Calculated properties

* BaLi2Na2P2 (R-3m): DFT-r2SCAN volume 22.4 Å³ per atom
* MgAuAl4 (C2/m): EAM (force field) bulk modulus 84 GPa